Calculated properties

Task: estimate the PET-OMat-S (machine-learned potential) result for Si3C (Pmn2_1).
Answer: E_form 0.14 eV per atom